{"formula": "Rb2NaMnO4", "sg": "P21/m", "case": "N substituting for O (site 1 of 3), 1 in 16", "xc": "DFT-LDA", "total spin moment ms of the cell [Bohr magnetons]": 7, "maximum spin magnetic moment on a single atom [Bohr magnetons]": 1.660}
{"formula": "CuRhZn₆", "sg": "Pmm2", "case": "neutral V_{Rh} center, pure-element reservoirs, 32-atom supercell", "xc": "DFT (PBEsol)", "E_f [eV]": 1.67}